[r²SCAN+rVV10] K8H3Cl4F in R-3m: nearest-neighbour bond length d(K–F) = 2.79 Å, nearest-neighbour bond length d(K–H) = 2.85 Å, nearest-neighbour bond length d(K–Cl) = 3.05 Å
[HSE06] yttrium selenide fluoride in P6_3/mmc: calculated min. direct gap = 3.59 eV, calculated band gap with SOC = 2.55 eV, calculated minimum direct band gap with spin-orbit coupling = 3.49 eV